Calculated properties

We ran HSE06 on a tungsten-for-aluminum substitution (W_Al) in α-Al2O3 [R-3c] (net spin 1 μB at charge -2 and 0 μB at charge -3) (remark: one charge is never the lowest (negative U); a lower state was found; such energies were too low in their lab check) and found that its vertical photoionization energy for electron emission from charge state -3 is 2.34 eV and its Eem^vert (h⁺ capture, initial q = -3) is 5.77 eV.